{"formula": "Nb₃W₅", "sg": "C2, no. 5", "xc": "SevenNet-l3i5 (machine-learned potential)", "formation energy per atom [eV atom⁻¹]": -0.08}
{"formula": "Si3GeS4Se4", "sg": "P1", "xc": "RPA@r2SCAN", "formation energy per atom [eV atom⁻¹]": -0.60}
{"formula": "ScAsTe", "sg": "P4/nmm, no. 129", "xc": "DFT (PBEsol)", "formation energy per atom [eV atom⁻¹]": -1.04}
{"formula": "ZrNbAl₆", "sg": "C2/m, no. 12", "xc": "LAK", "remark": "doubtful: it includes the strain energy of another functional's geometry", "formation energy per atom [eV atom⁻¹]": -0.49}
{"formula": "Cd₂InPN₄", "sg": "Pmn2₁, no. 31", "xc": "r2SCAN meta-GGA", "formation energy per atom [eV atom⁻¹]": -0.21}
{"formula": "ordered Mg₀.₂Zn₀.₈Te", "sg": "R3̄m, no. 166", "xc": "TPSS", "remark": "doubtful: it includes the strain energy of another functional's geometry", "formation energy per atom [eV atom⁻¹]": -0.29}
{"formula": "Hf₂B₃C", "sg": "Imm2, no. 44", "xc": "r2SCAN meta-GGA", "formation energy per atom [eV atom⁻¹]": -0.68}
{"formula": "Nb2SiP", "sg": "P4mm", "xc": "r2SCAN meta-GGA", "formation energy per atom [eV atom⁻¹]": -0.57}
{"formula": "LuTaN₂", "sg": "P6₃/mmc, no. 194", "xc": "MACE-MPA-0 (machine-learned potential)", "formation energy per atom [eV atom⁻¹]": -1.64}
{"formula": "ZnPb₂S₃", "sg": "Immm, no. 71", "xc": "DFT (PBEsol)", "formation energy per atom [eV atom⁻¹]": -0.50}
{"formula": "Y2CuIn", "sg": "Fm-3m", "xc": "DFT-LDA", "formation energy per atom [eV atom⁻¹]": -0.37}
{"formula": "TaNi₂Si₂", "sg": "I4/mmm, no. 139", "xc": "DFT-LDA", "formation energy per atom [eV atom⁻¹]": -0.59}
{"formula": "In₂NP", "sg": "R3m, no. 160", "xc": "r2SCAN+SOC", "formation energy per atom [eV atom⁻¹]": -0.05}
{"formula": "Hf₄RhCd", "sg": "P4/mmm, no. 123", "xc": "r2SCAN meta-GGA", "formation energy per atom [eV atom⁻¹]": -0.38}
{"formula": "In₆BiSb₂Te₂Se", "sg": "C2/m, no. 12", "xc": "PET-MAD-S 1.6 (machine-learned potential)", "formation energy per atom [eV atom⁻¹]": -0.27}
{"formula": "LaYSc₂Sb₂", "sg": "Imma, no. 74", "xc": "rev-vdW-DF2", "remark": "doubtful: it includes the strain energy of another functional's geometry", "formation energy per atom [eV atom⁻¹]": -0.89}